First-principles data

An ordered monolayer of the thiol C11H24S (R-SH → RS* + ½ H2, R = undecyl) on unmodified copper (100) (2-molecule cell, 4.51 molecules/nm²) was studied in BEEF-vdW on rev-vdW-DF2 geometries (remark: this kind of calculation missed its lab check; without the metal adatoms that real thiolates bind; such changes were mostly too negative), where its change in work function after coating (Δφ) equals -1.67 eV. An ordered monolayer of the phosphonic acid C11H26NO3P (R-PO(OH)2 → RPO3H* + H*, R = 11-aminoundecyl, H* on a surface anion) on bare monoclinic HfO2(-111) (2.29 molecules per nm², 1 per cell) was studied in r2SCAN+rVV10 on rev-vdW-DF2 geometries (remark: this kind of calculation missed its lab check; such changes were mostly too negative; protons moved, so the layer isn't quite the equation's product), where its vacuum level shift ΔE_vac on coating, excluding band bending equals -1.89 eV. An ordered monolayer of the sulfonic acid C4H10O3S (R-SO3H → RSO3* + H*, R = butyl, H* on a surface anion) on bare α-Al2O3(0001) slab (1-molecule cell, 2.56 molecules/nm²) was studied in r2SCAN+rVV10 on rev-vdW-DF2 geometries (remark: this kind of calculation missed its lab check; such changes were mostly too negative), where its vacuum level shift ΔE_vac on coating, excluding band bending equals 0.16 eV. An ordered monolayer of the sulfonic acid C4H10O3S (R-SO3H → RSO3* + ½ H2, R = butyl) on bare W(110) (4.04 molecules per nm², 2 per cell) was studied in rev-vdW-DF2 (remark: this kind of calculation missed its lab check; such changes were mostly too negative), where its change in work function after coating (Δφ) equals -3.32 eV.